DFT results

According to r²SCAN + spin-orbit coupling, orthorhombic Y$_4$O$_4$Te$_3$ [#38] has a hole-band spin splitting of 4 meV, an α (VB spin splitting) of 0.13 eV Å, a spin splitting Δ$_{CB}$ of 0.00 meV and a linear spin-splitting coefficient of the conduction band of 0.10 eV Å. At the r²SCAN + spin-orbit coupling level, rhombohedral magnesium aluminum oxide (MgAl$_2$O$_4$) [#160] shows a hole-band spin splitting of 0.00 meV and a spin splitting Δ$_{CB}$ of 0.00 meV. At the r²SCAN + spin-orbit coupling level, monoclinic lithium magnesium bromide (LiMgBr$_3$) [#12] shows a hole-band spin splitting of 0.00 meV, an α (VB spin splitting) of 0.00 eV Å, a spin splitting Δ$_{CB}$ of 0.00 meV and a linear spin-splitting coefficient of the conduction band of 0.00 eV Å. At the r²SCAN + spin-orbit coupling level, orthorhombic calcium oxide (CaO$_2$) [#63] shows a hole-band spin splitting of 0.00 meV, an α (VB spin splitting) of 0.00 eV Å, a spin splitting Δ$_{CB}$ of 0.00 meV and a linear spin-splitting coefficient of the conduction band of 0.00 eV Å.